DFT results

Crystal	Space group	Case	Theory	Remark	Result
(100)-oriented NbTa2TiC4 surface	I-4m2, no. 119	film thickness 11.0 Å	rev-vdW-DF2	doubtful: it includes the strain energy of another functional's geometry	surface energy 2.07 J/m²
MoNb2ZrS8	P3m1, no. 156	neutral S vacancy defect (site 6 of 8), pure-element reservoirs, 36-atom supercell	mBEEF	doubtful: it includes the strain energy of another functional's geometry	formation energy 2.86 eV
ordered MoSe1.5Te0.5	C2/m, no. 12	-	r2SCAN	-	electron effective mass 0.57 electron masses
(11-20)-oriented Al3GaN2P2 surface	P3m1, no. 156	film thickness 3.5 Å	HSE06	-	ionization energy 6.41 eV